Computed values

bare amorphous Al2O3, recoil ejection of O from the surface, outward normal impulse on an outermost oxygen atom bound to the surface via 2 aluminum neighbors, recoil energy 11.21 eV, one trajectory in a 1.11 nm² simulation cell at 0 K; r2SCAN molecular dynamics (remark: a learned potential made the glass); restoring force on the oxygen atom at t = 56.4 fs 0.63 eV/Å; restoring force on the oxygen atom at t = 71.29 fs 0.37 eV/Å; restoring force on the oxygen atom at t = 89.53 fs 0.20 eV/Å